DFT results

Hf3Ge in P1, neutral germanium vacancy (VGe), 32-atom host supercell, Ge-rich regime; HSE06 (remark: doubtful: it includes the strain energy of another functional's geometry); formation energy E_f: 4.0 eV
Cs2PtH4 in P42/mnm, (100) surface, 12.2 Å film; HSE12s (remark: doubtful: it includes the strain energy of another functional's geometry); surface formation energy: 0.2 J/m^2
BaMgIn3, (100) film, ≈7 Å thick, In → Tl substitution at the outermost In sites; PBEsol; nearest-neighbor distance averaged over all atoms: 3.080 Å; thickness between the outermost atoms: 5.798 Å; shortest interatomic distance between a substituted site and the remainder of the film: 2.905 Å
SrCaAu2Sn2 in P-3m1, (11-20) surface, 9.6 Å film; HSE12s (remark: doubtful: it includes the strain energy of another functional's geometry); surface formation energy: 0.9 J/m^2
IrNiSi4 (11-20) surface in R-3m, 3.9 Å thick layer; rev-vdW-DF2; workfunction: 4.9 eV
zinc orthosilicate (Zn2SiO4) in I-42d, vanadium at the silicon position, site fraction 1/4; HSE06; ΔE_sub: 1.4 eV
Ta2W, (110) film, thickness ≈ 9 Å, indexed as {611} in the underlying cubic cell; HSE06; calculated band gap E_g: 0.0 eV
ordered Cd0.25Hg0.5Zn0.25S (100) surface in I-42m, 8.6 Å thick layer; r2SCAN+SOC (remark: doubtful: it includes the strain energy of another functional's geometry); surface formation energy: 0.7 J/m^2
Ta3TeI7 in P63mc; MGGAC; orientationally averaged effective hole mass (harmonic average): 4.451 m_e
Mg2NiAu4 in I4/mmm, neutral nickel vacancy (VNi), cell size N_atoms = 28; r²SCAN; average outward displacement of the defect's nearest neighbors: -0.003 Å; largest displacement magnitude among host-lattice atoms: 0.069 Å
SbS2 in C2/m, sheet, N = 2 layers; HSE06+D3; calculated band gap E_g: 2.0 eV
Ag7Cu2 (10-11) surface in R-3, 8.3 Å thick layer; HSE06; workfunction: 4.0 eV
Rb2CuTaS4 in Fddd, neutral rubidium vacancy (VRb), cell size N_atoms = 32; r2SCAN+D3(BJ)-ATM; calculated largest spacing between adjacent energy levels near the Fermi level: 2.566 eV; calculated E_gap (HOMO-LUMO): 0.000 eV
MgHgZn2Se3S in Cm; r²SCAN; heat of formation: -0.9 eV/atom
Sr2MnFeO6 in P4/mmm, neutral B interstitial, 40-atom cell, from the pure elements; HSE06 (remark: doubtful: it includes the strain energy of another functional's geometry); formation energy E_f: -4.3 eV
C40 tantalum digermanide (11-20) surface, 4.1 Å thick layer; HSE06 (remark: doubtful); near-Fermi-level density of states (DOS, window half-width ≈ 0.2 eV): 0.381 states/eV per atom
Pb3Sn2Se2Te3 (100) surface in C2/m, 12.8 Å thick layer; r²SCAN; electron affinity (EA): 3.9 eV
ordered Cs0.5Rb0.5S in Imm2; HSE06; calculated largest spacing between adjacent energy levels near the Fermi level: 2.877 eV; calculated E_gap (HOMO-LUMO): 2.877 eV
Ta2BSe2 in R-3m, sheet, N = 3 layers; rVV10; near-Fermi-level density of states (DOS, window half-width ≈ 0.2 eV): 0.365 states/eV per atom
MgBeSe2 in Cm, arsenic at the selenium position (AsSe) (next to 1 Be), site fraction 1/24; r²SCAN; total magnetization of the cell: 1 μ_B; maximum site-projected spin moment: 0.296 μ_B
YAg3Pd8Bi4 in I4/mmm; PET-MAD-S 1.6 (machine-learned potential) (remark: doubtful: it relaxed to a cell whose proportions differ from the given one's by over 8%); B_0: 108 GPa
Y2RuPt3Ga4 in P-4m2; HSE06; near-Fermi-level density of states (DOS, window half-width ≈ 0.4 eV): 0.405 states/eV per atom
ordered Cs0.5Rb0.5AgBr3 in I-4m2; BEEF-vdW; volume: 35 Å³ per atom
PtSSe in R-3m, rhodium at the platinum position (RhPt), site fraction 1/8; r2SCAN+D3(BJ); ΔE_sub: -0.2 eV